First-principles data

| Crystal | Case | Method | Remark | Result |
|---|---|---|---|---|
| CH3CH(CH3)N adsorbed on Al/Cu-terminated θ-CuAl2(101) | - | RPBE//rev-vdW-DF2 | the same calculation in rev-vdW-DF2 missed its lab check | formation energy (against CH4(g), NH3(g) and H2(g)) 2.39 eV |
| C substituting for Si at the coincidence interface of tetragonal MoSi2(110) with Ta-terminated WC-type TaN(0001) | one solute atom per 0.71 nm², matched at 4:9 surface cells, rotated by 0.1°, TaN strained by 2.8% and 2.5% | DFT (r2SCAN) | not checked against measurements; an idealized interface, with no sites tried inside the TaN; the solute relaxes over 1 Å off that site | segregation energy from a substitutional site in bulk MoSi2 (negative if bound) (most stable site) -2.64 eV |
| hydroxylated (101) face of α-cristobalite SiO2 with 4.9 OH nm⁻² present as single silanols | gain peak (mostly the O-H stretch of weakly hydrogen-bonded OH bonded to Si; the lower in wavenumber of 2 such) in the infrared difference spectrum (after less before, reacting groups only, field normal to the surface, 20 cm-1 line width) of the step O-H* + BCl3 → O-BCl2* + HCl, lateral cell size 1.6 nm² | r2SCAN+rVV10 | such values missed their lab check in r2SCAN+rVV10; the product may have lower forms | harmonic wavenumber 3689 cm-1 |
| HfO2/Si(001) stack | added B atom (bonded to 1 O at 1.33 Å and 2 Si at 2.04 to 2.05 Å; 1.1 Å into the Si from the interface) at a Si dangling bond (backed by two Si and one O) with B in place of the Si (charge 0; 1.1 Å into the Si from the interface) in a stack | PBEsol ΔSCF on HSE06 geometries | atoms' shifts narrowly missed their lab check; one small model of the interface | core-level B 1s binding energy (from the valence band maximum of Si, calibrated to one measured line) 190.05 eV |